InCuNi (space group No. 156), (11-20) slab, 4.2 Å film / PBE / work function: 4.3 eV
S-Al2CuMg, (001) slab, 10.6 Å film / r²SCAN / work function: 4.3 eV
YLa (space group No. 194), (10-10) slab, 12.7 Å film / PBEsol / work function: 3.2 eV
InSbTe3 (space group No. 160), freestanding sheet, 3 layers / revPBE+D3(BJ) (remark: doubtful) / work function: 5.0 eV
TaTiSi4 (space group No. 22), (110) slab, 6.2 Å film / PBEsol / work function: 4.3 eV
Cu, slab cut parallel to the (0001) plane, about 15 Å thick / PBE / work function: 4.7 eV
AgNi (space group No. 187), (11-20) slab, 5.4 Å film / PBEsol / work function: 4.4 eV
Al2Ga2PdGe (space group No. 160), (11-20) slab, 6.4 Å film / PBE / work function: 4.2 eV
orthorhombic WP, (100) slab, 14.2 Å film / LDA / work function: 5.2 eV
Ru2TiTa (space group No. 123), (110) slab, 4.4 Å film / PBE / work function: 4.3 eV
Zr2Se3Te (space group No. 8), freestanding sheet, 1 layer / r²SCAN / work function: 5.1 eV
CoVSi (space group No. 62), (100) slab, 11.8 Å film / PBEsol / work function: 4.9 eV
Pd, slab cut parallel to the (001) plane, about 10 Å thick, with Cu for the outermost Pd / PBE / work function: 4.5 eV
NiPdGe2 (space group No. 25), (110) slab, 4.8 Å film / PBE / work function: 4.6 eV
PdCo (space group No. 12), (001) slab, 4.4 Å film / PBEsol / work function: 5.0 eV
TiZrSi2, slab cut parallel to the (100) plane, about 10 Å thick (on the ordered crystal's own axes) / PBE / work function: 3.6 eV